DFT results

anatase TiO2 with 2 Sc for Ti and 2 interstitial H in 8 formula units, lowest arrangement found, stress-free, space group P-1, the ideal anatase cell's axes a ≤ b, single domain at 0 K and fixed strain | r²SCAN+rVV10 with PBEsol's Born charges and ε∞ (remark: this method missed its lab check) | average static dielectric constant: 36.7 | static dielectric tensor component ε_aa: 45.5 | static relative permittivity along the b axis: 46.3 | static relative permittivity along the c axis: 18.3
In-Ga-Zn oxide (amorphous, 4:2:3 metal atomic ratio), In atom (bonded to 5 O; 3.91 Å from the defect) at interstitial H (charge -1; as H on metal; nearest metals In at 1.8 Å, Ga at 2.3 Å, Ga at 2.7 Å, Zn at 2.8 Å and Zn at 3.0 Å) | DFT (r2SCAN) (remark: not checked against measurements; a learned potential made the glass; usually not the lowest form at this charge; without the cell's charged background, about 0.2 eV higher per unit of positive charge; with the core hole its sign may differ) | initial-state In 1s core-level binding energy shift relative to the In average in the defect-free film: 0.23 eV | In 1s binding energy shift in the initial-state approximation, relative to the same atom without the defect: 0.13 eV
polar orthorhombic (Pca21) Hf0.5Zr0.5O2 with Nb on 12.5% of the cation sites and N on 6.25% of the anion sites, stress-free, one quasi-random Hf14Zr14Nb4O60N4 cell | DFT (r2SCAN) | mean static dielectric constant at fixed strain: 26.4 | ε_aa(0) at fixed strain, a being the long axis: 22.2 | static dielectric constant along b at fixed strain: 28.4 | static dielectric tensor component ε_33 at fixed strain, with 3 along the polar axis c: 28.7
In-Ga-Zn oxide (amorphous, 2:2:1 metal atomic ratio), Ga atom (bonded to 4 O; 3.96 Å from the defect) at interstitial H (charge +1; as a hydroxyl; nearest metals Ga at 2.3 Å, Ga at 2.3 Å, Zn at 2.4 Å, Zn at 2.5 Å and In at 2.6 Å) | LAK on r²SCAN geometries (remark: such values missed their lab check; a learned potential made the glass; includes a lasting rearrangement of the glass) | ⁷¹Ga quadrupole coupling C_Q (eQV_zz/h): -14.8 MHz
copper (Cu) (space group Fm-3m, #225), substitutional Ag-F pair (both on Cu sites), 108-site supercell, 2.80 Å apart, on lattice sites 2.53 Å apart, sharing no host neighbours | PBEsol on rescaled r²SCAN geometries (remark: the same calculation in r2SCAN missed its lab check on indium's pairs in Cu and Ag) | pair binding energy (positive when binding is favorable): 0.159 eV
amorphous InGaZnO4 (cooled at 3 K/ps), O atom (bonded to 1 Ga and 3 Zn; 3.70 Å from the defect) at an O vacancy (charge 0; the missing O was bonded to 1 Ga and 2 Zn; nearest metals Zn at 1.5 Å, Ga at 1.7 Å, Zn at 1.9 Å, Zn at 3.2 Å and Zn at 3.5 Å) | DFT (r2SCAN) (remark: such values missed their lab check; a learned potential made the glass) | ¹⁷O quadrupolar coupling constant C_Q: 2.21 MHz | asymmetry parameter of the nuclear quadrupole interaction: 0.77
Ba1 Cd11 (space group I4_1/amd, #141), r2SCAN-optimized geometry | DFT-PBEsol | ρλ along the a axis at constant λ: 27.6 ×10⁻¹⁶ Ω m² | c-axis ρ₀λ figure of merit in the constant-mean-free-path approximation: 34.0 ×10⁻¹⁶ Ω m² | constant-mean-free-path ρλ (harmonic mean over the three principal axes): 29.4 ×10⁻¹⁶ Ω m²
Mn on the Sc sublattice at the Σ5 (310)[001] symmetric tilt GB of Cu3Au-type Al3Sc, 1.06 nm² per solute atom | RPBE (remark: not checked against measurements) | energy of the solute at its most stable segregation site minus that on a substitutional site in bulk Al3Sc: -0.35 eV
reaction [W(OH)3(H2O)3]⁺(aq) ⇌ [W(OH)4(H2O)2](aq) + H⁺(aq) | PBE0-D3(BJ)/SMD//B3LYP-D4 with 12 explicit outer waters (remark: the same calculation in ωB97M-V/SMD missed its lab check; the method's mean absolute error on like measurements is 2.2 log units) | acid ionization constant (pK_a) at 25 °C: 3.2
reaction RuF2* + H* → RuF* + HF* on Ru/Si-terminated CsCl-type RuSi(110) | harmonic transition-state theory on r²SCAN+rVV10//rev-vdW-DF2 (remark: the same calculation in rev-vdW-DF2 missed its lab check on barriers) | base-10 logarithm of the per-site forward rate constant in s⁻¹ at 200 °C and unit coverages: 3.6 | base-10 logarithm of the per-site forward rate constant in s⁻¹ at 300 °C and unit coverages: 5.3 | base-10 logarithm of the per-site forward rate constant in s⁻¹ at 400 °C and unit coverages: 6.5 | base-10 logarithm of the per-site reverse rate constant in s⁻¹ at 300 °C and unit coverages: 6.0
removal of NH3 from gaseous TaF5(NH3) to leave TaF5 | r²SCAN-D4//ωB97X-D3(BJ) (remark: not checked against measurements) | D_0: 1.29 eV
elementary step SiHI* + * → SiI* + H* on tetragonal MoSi2(112) with Si termination | RPBE//rev-vdW-DF2 (remark: not checked against measurements; the surface itself rearranges) | surface reaction energy ΔE, each adsorbate in its own cell: -0.25 eV
amorphous Si2N2O with 1.7 NH2, 3.4 OH and 3.4 NH per nm², reaction Ru(tmm)(CO)3 → RuC7H6O3* (in which the surface's Si-N bond parts; Ru(tmm)(CO)3 = tricarbonyl(trimethylenemethane)ruthenium), 1.18 nm² cell, gas at 10 Pa | transition-state theory on ωB97M-V//r²SCAN+rVV10 (remark: r2SCAN+rVV10 missed its lab check on sticking probabilities; its edge-sharing tetrahedra may be unusually reactive; one patch of a glass that a learned potential made; the slab has a lower form; with estimated vibrations) | log10 of the net turnover frequency in s⁻¹ at 150 °C, neglecting competing reactions: -20.8 | log10 of the net turnover frequency in s⁻¹ at 250 °C, neglecting competing reactions: -17.0 | log10 of the net turnover frequency in s⁻¹ at 350 °C, neglecting competing reactions: -14.3 | log10 of the net turnover frequency in s⁻¹ at 450 °C, neglecting competing reactions: -12.4
thermal ALD of TiAl on Al-terminated γ-TiAl(110) from Ti(N(CH3)2)4, then Al(CH3)2Cl, then H2, doses: 10 Pa for 2 s then 100 Pa for 10 s then 100 Pa for 10 s, with 5 s purges | a mean-field microkinetic model on RPBE//rev-vdW-DF2 (worse than guessing on published processes) (remark: this model missed its lab check; the model has no sink for the precursor's carbon, so any that stays limits growth; saturation is unsure, as dense layers rebuild the surface; no growth of TiAl, with solid TiC favoured; that may be false, as this functional puts deposition too far uphill) | net growth per cycle (GPC) of Al at 100 °C: 0.00 atoms/nm² | net growth per cycle (GPC) of Ti at 100 °C: 0.00 atoms/nm²
As_Si defect in the topmost plane of the Si-terminated (110) surface of Mo3Si | r²SCAN+rVV10 on rescaled rev-vdW-DF2 geometries (remark: the same calculation in rev-vdW-DF2 missed its lab check on pure metals) | E_form(As_Si) with respect to AsH3(g) − 3/2 H2(g) and solid Si: -1.40 eV | energy of segregation from the corresponding site 3.2 Å deep to this site (negative if favorable): -1.87 eV
AlN(10-10), with one NH2 on each top Al and one H on each top N, band of the C-H stretch of CH3 bonded to N (the 3rd highest in wavenumber of 3 such; one mode per cell) at the reacting site after the step N-H* + Hf(NMe2)4 → N-Hf(NMe2)3* + HNMe2, 0.9 nm² cell | r²SCAN+rVV10 (remark: noisy force constants; the product may have lower forms) | harmonic frequency: 2878 cm⁻¹ | fundamental frequency in the Morse oscillator model: 2747 cm⁻¹ | harmonic frequency with H replaced by D: 2078 cm⁻¹
α-cristobalite SiO2(101) with a single-silanol density of 4.9 nm⁻², band of the antisymmetric C-H stretch of CH3 bonded to O (4 modes per cell) at the reacting site after the step O-H* + SiPh(OMe)3 → O-SiPh(OMe)2* + MeOH, cell area 1.6 nm² | DFT-PBEsol (remark: the product may have lower forms) | avg. bond length (stretching bonds): 1.103 Å
Ga-doped 4H-SiC (P6₃mc, 1.3×10²¹ cm⁻³, 2.78% of Si sites substituted), periodic supercell, dopant charge state q = 0, h site next to 4 C, undoped r2SCAN cell parameters, site point group 3m, SOC not included | HSE06 on r²SCAN geometries (remark: this method missed its lab check; another form is close in energy, and other methods may prefer it) | optical hole mass with E_F shifted rigidly in the undoped host bands to give the same hole count: 1.03 m_0 | unscreened plasma energy of the undoped host in the rigid-band approximation at the same hole concentration: 1.34 eV
Cu in place of one Al atom in the top plane of the Al-terminated θ-CuAl2(001) surface | rev-vdW-DF2 (remark: this method missed its lab check on pure metals) | ΔE_sub (Cu from Cu(s), Al to Al(s)): 0.28 eV | energy of segregation from the corresponding site 4.7 Å deep to this site (negative if favorable): -0.02 eV
perovskite SrTiO3 with 1 Hf for Ti in 4 formula units, (001) film clamped to the lattice of SrMoO3, space group P1 | HSE06 on r²SCAN+rVV10 geometries (remark: not checked against measurements; for one orientation of the dopants) | theoretical VBM–CBM gap: 3.9 eV
Ru(0001), with a full layer of H in fcc hollows, C atom (in C4H10AlO; bonded to H, O and 2 C) of reacted AlMe2(OiPr) (split into C4H10AlO (on Ru) and CH4 (with H from the slab, with no bond to the surface)), coverage 0.99 per nm² | RPBE ΔSCF on r²SCAN+rVV10 geometries (remark: not checked against measurements; other products may be lower) | core-level C 1s binding-energy shift (relative to C bonded to H, O and 2 C in gaseous AlMe2(OiPr), after adding the adsorbate-free surface's work function): -1.01 eV
bare W(110) slab, reaction [S]* + Hf(NEtMe)4 → NEtMe* + [S]Hf(NEtMe)3* (Hf(NEtMe)4 = tetrakis(ethylmethylamido)hafnium) at a full inhibitor layer of butanethiol (bound by BuSH → C4H9* + S* + ½ H2; 2.7 per nm²), A = 1.48 nm², P = 10 Pa | transition-state theory on r²SCAN+rVV10 (remark: not checked against measurements; an unconfirmed saddle; with estimated vibrations) | log10 of the first-order pre-exponential factor for reaction of the adsorbed species in s⁻¹ at 250 °C: 9.4 | log10(k/s⁻¹) from the adsorbed state at 250 °C: -6.2
pair of neutral B and Ga atoms in vacuum, classical trajectories on the repulsive branch of the lowest potential curve found, at the stated c.m. energy | scalar-relativistic CCSD(T) (remark: not checked against measurements) | σ_MT(E = 100 eV): 2.02 Å² | σ_MT(E = 300 eV): 1.08 Å² | σ_MT(E = 1000 eV): 0.486 Å² | σ_MT(E = 3000 eV): 0.193 Å²
gas-phase oxidative addition of CH4 to Co(CO)2(NO) to form CoH(CH3)(CO)2(NO) | ωB97M-V//ωB97X-D3(BJ) (remark: spin-contaminated) | κ_Eckart (highest TS, 100 °C): 1 | κ_Eckart (highest TS, 200 °C): 1 | κ_Eckart (highest TS, 300 °C): 1 | κ_Eckart (highest TS, 400 °C): 1